compound; symmetry; case; method; remark; result
monoclinic zirconium dioxide; P21/c; Y at the Zr position, charge +1, spin 1, about C1 symmetry, nucleus: O with 2 Zr at 2.17 to 2.20 Å and 1 Y at 2.37 Å, with the most spin; r2SCAN on HSE06 geometries; "a lower, rearranged state exists; in a test radical the isotropic part was over 25% off the all-electron value"; "isotropic ¹⁷O hyperfine coupling a -41.5 MHz; axial ¹⁷O hyperfine coupling b (A∥ = a + 2b) -53.7 MHz"
corundum (aluminum oxide); -; Bi at the Al position, charge -1, spin 1/2, about C3 symmetry, nucleus: O with 3 Al at 1.81 to 1.91 Å and 1 Bi at 2.14 Å, 2.14 Å from the atom with the most spin, mean of 3 alike; PBEsol on HSE06 geometries; -; "isotropic ¹⁷O hyperfine coupling a -0.13 MHz; axial ¹⁷O hyperfine coupling b (A∥ = a + 2b) -3.55 MHz; quadrupole coupling eQVzz/h of ¹⁷O -2.07 MHz; net spin on the atom (in its Voronoi cell) 0.030 electrons"
monoclinic hafnia; -; Os at the Hf position, charge +2, spin 1, about C1 symmetry, nucleus: O with 1 Os at 1.88 Å and 2 Hf at 2.22 to 2.26 Å, 1.88 Å from the atom with the most spin; DD-PBE0 on HSE06 geometries; -; "isotropic ¹⁷O hyperfine coupling a -7.72 MHz; axial ¹⁷O hyperfine coupling b (A∥ = a + 2b) -8.67 MHz; quadrupole coupling eQVzz/h of ¹⁷O -5.38 MHz; net spin on the atom (in its Voronoi cell) 0.147 electrons"